Calculated properties

BaSrLaRuO₆ [#146], uniaxial [11-20] strain of +1.5% by MACE-MPA-0 (machine-learned potential) (remark: not the ground state) → lowest optical phonon at the zone centre (negative if imaginary) 48.34 cm⁻¹
MgAl2Se4 [I-42m] by PET-MAD-S 1.6 (machine-learned potential) → lowest optical phonon at the zone centre (negative if imaginary) 94.72 cm⁻¹
BaIrAsO6 [P312] by r2SCAN → lowest optical phonon at the zone centre (negative if imaginary) 87.45 cm⁻¹
Sc₃PS₂ [#71] by HSE06 → lowest optical phonon at the zone centre (negative if imaginary) 149.2 cm⁻¹
La₄Ni₂Zn₂BC [#139] by HSE06 → lowest optical phonon at the zone centre (negative if imaginary) 13.66 cm⁻¹
ZrTi₂O₆ [#8], under 7.5 GPa by r2SCAN → lowest optical phonon at the zone centre (negative if imaginary) 120.6 cm⁻¹, mean electronic relative permittivity 5.411, long-wavelength refractive index (mean over directions) 2.326
B20 PdAl, strained +1.5% in shear between [110] and [001] by r2SCAN → lowest optical phonon at the zone centre (negative if imaginary) 131.4 cm⁻¹
MgScCuZn [#216] by PET-MAD-S 1.6 (machine-learned potential) → lowest optical phonon at the zone centre (negative if imaginary) 97.48 cm⁻¹